Simulation summary

LDA run on barium triselenide (#113), +3% uniaxial strain along [100] finished: total energy per atom referenced to zero strain = 2.512 meV per atom, uniaxial stress σ (positive in tension) = 1.099 GPa
rigid-ion Morse (force field) run on Li2O (Fm-3m), +3.6% biaxial strain in the (001) plane finished: total energy per atom referenced to zero strain = 10.76 meV per atom, average in-plane stress (tensile positive) = 5.713 GPa
PET-OMat-S (machine-learned potential) run on ordered W₀.₇₅Mo₀.₂₅Ge₀.₂₅Si₁.₇₅ (#38), +3% biaxial strain in the (010) plane finished: total energy per atom referenced to zero strain = 29.49 meV per atom, average in-plane stress (tensile positive) = 10.83 GPa
PBE run on ordered TiTa₀.₅Nb₀.₅Ru₂ (#123), +2% uniaxial strain along [110], other dimensions held finished: total energy per atom referenced to zero strain = 4.862 meV per atom, uniaxial stress σ (positive in tension) = 5.296 GPa
MACE-MPA-0 (machine-learned potential) run on ordered Sc₀.₅In₀.₅N (#166), +2% biaxial strain in the (0001) plane, other dimensions held finished: total energy per atom referenced to zero strain = 12.53 meV per atom, average in-plane stress (tensile positive) = 7.739 GPa
LDA run on boron nitride, two-dimensional structure, +1% biaxial strain in its plane finished: total energy per atom referenced to zero strain = 5.972 meV per atom, mean normal membrane stress (tension positive) = 3.481 N/m
MACE-MPA-0 (machine-learned potential) run on Fe₂BiAlO₆ (#146), +1.5% uniaxial strain along [0001] finished: total energy per atom referenced to zero strain = 1.375 meV per atom, uniaxial stress σ (positive in tension) = 2.505 GPa
Stillinger-Weber (force field) run on Cd2SSe (P-4m2), -3.6% biaxial strain in the (001) plane finished: total energy per atom referenced to zero strain = 23.90 meV per atom, average in-plane stress (tensile positive) = -4.188 GPa
PBE run on Ba3Ti2SnO9 (P4/mmm), +2.4% biaxial strain in the (100) plane finished: total energy per atom referenced to zero strain = 12.91 meV per atom, average in-plane stress (tensile positive) = 6.334 GPa
MACE-MPA-0 (machine-learned potential) run on Nb₂YLaO₈ (#5), +1.5% biaxial strain in the (010) plane finished: total energy per atom referenced to zero strain = 4.731 meV per atom, average in-plane stress (tensile positive) = 3.632 GPa
MACE-MPA-0 (machine-learned potential) run on Co₂VTiSi₂ (#11), -1% biaxial strain in the (001) plane finished: total energy per atom referenced to zero strain = 2.191 meV per atom, average in-plane stress (tensile positive) = -2.797 GPa
PBE run on PbSb2O6-type SrSb2O6 (P-31m), -2.4% biaxial strain in the (0001) plane finished: total energy per atom referenced to zero strain = 15.37 meV per atom, average in-plane stress (tensile positive) = -6.747 GPa
EAM (force field) run on W3Mo (R-3m), +2% biaxial strain in the (0001) plane, other dimensions held finished: total energy per atom referenced to zero strain = 26.00 meV per atom, average in-plane stress (tensile positive) = 12.56 GPa
SevenNet-0 (machine-learned potential) run on NbTiSr₂O₆ (#123), +3% uniaxial strain along [100] finished: total energy per atom referenced to zero strain = 8.303 meV per atom, uniaxial stress σ (positive in tension) = 6.711 GPa
PBEsol run on Cu₃Co₃V₂ (#12), -4.5% uniaxial strain along [001], other dimensions held (remark: doubtful) finished: total energy per atom referenced to zero strain = 24.46 meV per atom, uniaxial stress σ (positive in tension) = -14.89 GPa
PBE run on sphalerite zinc selenide, +3% biaxial strain in the (001) plane finished: total energy per atom referenced to zero strain = 8.899 meV per atom, average in-plane stress (tensile positive) = 1.859 GPa
PET-OMat-S (machine-learned potential) run on PtCo₆Mn (#123), -2% uniaxial strain along [110] finished: total energy per atom referenced to zero strain = 3.043 meV per atom, uniaxial stress σ (positive in tension) = -2.990 GPa
PBEsol run on ordered AlP₀.₆As₀.₄ (#119), -1.5% biaxial strain in the (110) plane finished: total energy per atom referenced to zero strain = 3.664 meV per atom, average in-plane stress (tensile positive) = -1.860 GPa
PBEsol run on BiNbLi₂O₆ (#148), +1.6% biaxial strain in the (0001) plane finished: total energy per atom referenced to zero strain = 3.120 meV per atom, average in-plane stress (tensile positive) = 3.016 GPa
WC run on ordered In₀.₅Ga₀.₅P (#156), +4.5% biaxial strain in the (0001) plane finished: total energy per atom referenced to zero strain = 40.76 meV per atom, average in-plane stress (tensile positive) = 6.022 GPa
PET-OMAD-S (machine-learned potential) run on Sn₂Cu₃Ag₃ (#25), +0.75% biaxial strain in the (001) plane finished: total energy per atom referenced to zero strain = 0.590 meV per atom, average in-plane stress (tensile positive) = 0.539 GPa
PET-OMAD-S (machine-learned potential) run on SnCu₂Ag (#187), -1.6% biaxial strain in the (0001) plane finished: total energy per atom referenced to zero strain = 3.408 meV per atom, average in-plane stress (tensile positive) = -1.969 GPa
SevenNet-0 (machine-learned potential) run on HfSiTe, sheet, +2% biaxial strain in its plane finished: total energy per atom referenced to zero strain = 7.231 meV per atom, mean normal membrane stress (tension positive) = 2.554 N/m
PET-OMAD-S (machine-learned potential) run on γ-Si3N4 (Fd-3m), +1.6% biaxial strain in the (110) plane, other dimensions held finished: total energy per atom referenced to zero strain = 10.27 meV per atom, average in-plane stress (tensile positive) = 11.87 GPa